Calculated properties

According to LDA (VWN), KNaMnH6 (F-43m) (remark: doubtful: it includes the strain energy of another functional's geometry) has an energy of mixing from K2MnH6 and Na2MnH6 in the Fm-3m structure of 15.66 meV/atom.